Computed values

| Formula | Case | Functional | Remark | log₁₀ of the reaction probability per gas-surface collision at 300 °C, without blocking by the layer |
|---|---|---|---|---|
| CH₃CH(CH₃)OH* → CH₃CH(CH₃)O* + H* on Ru(0001) at a MeCp precoverage of 1.9 nm⁻² | A = 1.59 nm² | harmonic transition-state theory on r2SCAN+rVV10//rev-vdW-DF2 | the same calculation in rev-vdW-DF2 missed its lab check on clean surfaces' barriers; any barrier to entering the layer is left out; may be too fast, as any rise to the separated fragments isn't counted | -0.2 |